formula  space group  functional  volume [Å³ per atom]
orthorhombic Pt3PdCo2Si6  Pmm2  HISS  12.9